Simulation summary

crystal	system	theory	remark	result
gas-phase dissociation nBuOH → CH3CH2CH2CHOH + H	parent molecule: 1-butanol	B2GP-PLYP-D3(BJ)//ωB97X-D3(BJ)	not checked against measurements	bond dissociation energy at 0 K 3.92 eV
the reaction SiHOH* → SiOH* + H* on Mo(111)	-	rev-vdW-DF2	-	Si-H distance in the transition state (breaking bond) 1.80 Å; magnitude of the transition state's imaginary frequency (rigid slab) 437 cm-1; net Bader charge on the adsorbate in the transition state -0.72 e; zero-point correction to the forward barrier -0.04 eV